Simulation summary

PBEsol+SOC run on Hf2PdAl3 (R-3m, rhombohedral) finished: density of states within about 0.2 eV of the Fermi level = 0.868 states/eV per atom
DFT-PBEsol run on W2Al (P63/mmc) finished: density of states within about 0.2 eV of the Fermi level = 0.691 states/eV per atom, Drude plasma energy (mean over directions) = 5.062 eV, Drude plasma energy (in the basal plane) = 5.023 eV, Drude plasma energy (along c) = 5.141 eV, resistivity times mean free path, ρλ (mean over directions) = 9.124 10⁻¹⁶ Ω m², resistivity times mean free path, ρλ (in the basal plane) = 8.924 10⁻¹⁶ Ω m²
DFT (r2SCAN) run on Pd3Zn (Pm-3m, cubic), under biaxial strain of -1.5% in the (001) plane finished: density of states within about 0.2 eV of the Fermi level = 0.976 states/eV per atom, mean Fermi velocity = 3.708 10⁵ m/s, energy relative to the unstrained cell = 2.247 meV/atom, mean in-plane stress, positive in tension = -1.679 GPa
DFT (r2SCAN) run on PtNiCuAl3 (P3m1, trigonal), under uniaxial strain of -2.4% in the [1-100] direction finished: density of states within about 0.2 eV of the Fermi level = 0.245 states/eV per atom, Drude plasma energy (mean over directions) = 6.148 eV, resistivity times mean free path, ρλ (mean over directions) = 11.69 10⁻¹⁶ Ω m², uniaxial stress, positive in tension = -4.465 GPa